Calculated properties

compound; symmetry; system; functional; frequency ω at which the normalized cumulative κL reaches 50% [cm-1]; frequency ω at which the normalized cumulative κL reaches 90% [cm-1]
LiSbF6; R-3, No. 148; at 300 kelvin; r2SCAN meta-GGA; 47; 180
Pb2MgWO6; Pnma; at 300 K; r2SCAN meta-GGA; 41; 323
BaCo3P4O14; P21/c, No. 14; at 600 kelvin; r²SCAN+U; 55; 221
Ca2Si5N8; Cc, No. 9; at 300 kelvin; r2SCAN meta-GGA; 80; 407
ordered ZnSn0.5Si0.5N2; Pmn21, No. 31; at 300 kelvin; r2SCAN meta-GGA; 69; 112
Rh2S3; R-3c, No. 167; at 300 kelvin; r2SCAN meta-GGA; 83; 144
Mg3SrSi2; C2/m, No. 12; at 300 kelvin; r2SCAN meta-GGA; 50; 157
brownmillerite In2Ba2O5; -; at 300 kelvin; r2SCAN meta-GGA; 41; 162